low quartz (silica), V_Si, spin state with total moment 0 μB for defect charge -2 and 1 μB for defect charge -3 / r²SCAN (remark: a lower electronic state was found; an unsure charge correction; one vibration describes it poorly; such values missed their lab check) / Huang–Rhys S of the final charge state -2 after a vertical transition at the geometry of charge state -3 54 / effective mode energy in charge state -2, one-dimensional -2/-3 configuration coordinate 36 meV / effective mode energy in charge state -3, one-dimensional -2/-3 configuration coordinate 18 meV
monoclinic hafnia, nearest-neighbor F_O–H_i pair, O site type: 3 × Hf at mean 2.08 Å, spin polarization 1 μB at q = +1 and 0 μB at q = 0, metastable minimum used for q = +1 / r²SCAN (remark: one charge is never the lowest (negative U); one vibration describes it poorly; such values missed their lab check) / Huang–Rhys S of the final charge state +1 after a vertical transition at the geometry of charge state 0 43 / effective mode energy in charge state +1, one-dimensional +1/0 configuration coordinate 30 meV / Huang–Rhys S of the final charge state 0 after a vertical transition at the geometry of charge state +1 45 / effective mode energy in charge state 0, one-dimensional +1/0 configuration coordinate 45 meV / full width at half maximum of the emission band at 0 K for electron capture at charge +1 0.62 eV